Simulation summary

[r2SCAN] Zr2Cu2Ga [Immm]: average spin moment m_s per Zr site including the moments it induces = 0.54 μ_B